Computed values

According to HSE06 + SOC, Sn<sub>4</sub>TeS<sub>3</sub> (space group No. 6) has an intrinsic carrier concentration at 300 K of 5.3e+13 cm^-3.
According to r²SCAN, Sc<sub>4</sub>Co<sub>2</sub>IrCu (space group No. 166) has a paramagnetic Curie–Weiss temperature of 210 K.
According to r²SCAN, BiTiSbO<sub>6</sub> (space group No. 149) (temp. 300 K) has a wavenumber below which vibrational modes carry 50% of the heat current of 103 cm⁻¹ and a wavenumber below which vibrational modes carry 90% of the heat current of 393 cm⁻¹.
According to r2SCAN+rVV10, K2CeMgTe4 (space group P2/m) has an E_above_hull of 64 meV per atom.